First-principles data

DFT-r2SCAN gives Heusler ScPd2Sn (space group Fm-3m) a shear modulus G of 37.6 GPa, an E-modulus of 103 GPa, a lateral contraction ratio ν of 0.37, a density of 8.94 g/cm^3, a bulk modulus B of 137 GPa and an elastic anisotropy index Aᵁ of 2.5. DFT-r2SCAN predicts that MgPd3Au2 (space group Cmmm) has a shear modulus G of 45.9 GPa, an E-modulus of 125 GPa, a lateral contraction ratio ν of 0.36, a density of 12.8 g/cm^3, a bulk modulus B of 148 GPa and an elastic anisotropy index Aᵁ of 2.0. DFT-r2SCAN gives Pd3Bi2S2 (space group C2/m) a shear modulus G of 14.6 GPa, an E-modulus of 40.5 GPa, a lateral contraction ratio ν of 0.39, a density of 8.92 g/cm^3, a bulk modulus B of 60.0 GPa and an elastic anisotropy index Aᵁ of 0.92. DFT-r2SCAN gives Ti6NbZn (space group P4/mmm) a shear modulus G of 33.6 GPa, an E-modulus of 90.8 GPa, a lateral contraction ratio ν of 0.35, a density of 5.45 g/cm^3, a bulk modulus B of 102 GPa and an elastic anisotropy index Aᵁ of 1.5. DFT-r2SCAN predicts that Mn2Pd3Cu2 (space group C2/m) has a shear modulus G of 52.4 GPa, an E-modulus of 141 GPa, a lateral contraction ratio ν of 0.34, a density of 9.48 g/cm^3, a bulk modulus B of 148 GPa and an elastic anisotropy index Aᵁ of 1.4. DFT-r2SCAN gives Ti3ZnN (space group Pm-3m) a shear modulus G of 99.9 GPa, an E-modulus of 251 GPa, a lateral contraction ratio ν of 0.26, a density of 5.43 g/cm^3, a bulk modulus B of 174 GPa and an elastic anisotropy index Aᵁ of 0.11. DFT-r2SCAN gives Ca6ZnIn5 (space group Cmmm) a shear modulus G of 23.1 GPa, an E-modulus of 57.6 GPa, a lateral contraction ratio ν of 0.24, a density of 4.39 g/cm^3, a bulk modulus B of 37.6 GPa and an elastic anisotropy index Aᵁ of 2.6. r²SCAN+rVV10 predicts that Bi4MgTe7 (space group P-3m1) has a shear modulus G of 18.6 GPa, an E-modulus of 46.6 GPa, a lateral contraction ratio ν of 0.25, a density of 7.22 g/cm^3, a bulk modulus B of 29.2 GPa and an elastic anisotropy index Aᵁ of 1.1. DFT-r2SCAN gives BaSr4In (space group P4/mmm) a shear modulus G of 10.7 GPa, an E-modulus of 25.6 GPa, a lateral contraction ratio ν of 0.20, a density of 3.33 g/cm^3, a bulk modulus B of 14.2 GPa and an elastic anisotropy index Aᵁ of 0.35. DFT-r2SCAN predicts that Remeika phase La3Rh4Sn13 has a shear modulus G of 50.9 GPa, an E-modulus of 128 GPa, a lateral contraction ratio ν of 0.26, a density of 8.35 g/cm^3, a bulk modulus B of 90.0 GPa and an elastic anisotropy index Aᵁ of 0.04. DFT-r2SCAN gives La2BiCuS5 (space group Pnma) a shear modulus G of 34.9 GPa, an E-modulus of 90.5 GPa, a lateral contraction ratio ν of 0.30, a density of 5.73 g/cm^3, a bulk modulus B of 73.0 GPa and an elastic anisotropy index Aᵁ of 0.26. DFT-r2SCAN gives Hf2Pt3Cu (space group P4mm) a shear modulus G of 72.4 GPa, an E-modulus of 193 GPa, a lateral contraction ratio ν of 0.33, a density of 16.7 g/cm^3, a bulk modulus B of 193 GPa and an elastic anisotropy index Aᵁ of 0.93. DFT-r2SCAN predicts that ScIr4Sn6 (space group I-42m) has a shear modulus G of 59.7 GPa, an E-modulus of 157 GPa, a lateral contraction ratio ν of 0.31, a density of 10.9 g/cm^3, a bulk modulus B of 140 GPa and an elastic anisotropy index Aᵁ of 0.34. r²SCAN+rVV10 predicts that BaLaTe2 (space group R-3m) has a shear modulus G of 23.9 GPa, an E-modulus of 60.9 GPa, a lateral contraction ratio ν of 0.28, a density of 5.86 g/cm^3, a bulk modulus B of 45.1 GPa and an elastic anisotropy index Aᵁ of 2.8. DFT-r2SCAN predicts that SrVO3Cl (space group Pnma) has a shear modulus G of 29.1 GPa, an E-modulus of 75.9 GPa, a lateral contraction ratio ν of 0.31, a density of 3.99 g/cm^3, a bulk modulus B of 63.3 GPa and an elastic anisotropy index Aᵁ of 1.6. DFT-r2SCAN predicts that Zr4Ni3Pt (space group Pmm2) has a shear modulus G of 43.0 GPa, an E-modulus of 118 GPa, a lateral contraction ratio ν of 0.37, a density of 8.84 g/cm^3, a bulk modulus B of 154 GPa and an elastic anisotropy index Aᵁ of 3.2.